Simulation summary

r2SCAN+U run on Bi2Ti2O7 in P212121 finished: magnetization M = 0.00 μB/atom
r2SCAN run on orthorhombic AlPtDy in Pnma, (2 1 0) surface plane finished: surface energy per unit area = 1.38 J/m²
r2SCAN run on rhombohedral CuNd3BaTe4 in R3m finished: cell volume per atom = 32.2 A^3/atom
HISS run on orthorhombic GaSbO4 (gallium antimonate) in Cmmm finished: calculated Eg (HISS) = 4.22 eV, calculated difference between the lowest direct and fundamental band gaps (E_dir − Eg) in HISS = 0.00 eV
r2SCAN+rVV10 run on tetragonal Cd2MgSb6 in I4122 finished: ΔHf = -0.10 eV/atom
Meep, on r2SCAN run on hexagonal TaSnS2 in P63/mmc finished: WGP ER (λ = 248 nm) = 51.6 dB, TM transmittance of the wire-grid polarizer at 248 nm = 42 %
AMSET in r2SCAN with spin-orbit coupling run on rhombohedral SnCaN2 in R-3m, temperature: 300, carriers: electrons, doping: 19 finished: electron mobility at 300 K (AMSET) = 713 cm2/V·s, Seebeck coefficient calculated with AMSET at 300 K and an electron concentration of 10¹⁹ cm⁻³ = -92 μV/K, AMSET-calculated power factor (PF) at 300 K, maximised over electron concentration = 5.7 μW/(cm K²)
r2SCAN run on orthorhombic Cu2Ti2B3 in Cmcm finished: r2SCAN full-QHA average linear CTE at 300 K = 8.4 ppm/K, proportion of the positive part of the thermal expansion coefficient α at 300 K cancelled by phonons with Grüneisen parameter γ < 0, from the r2SCAN functional = 0.00 %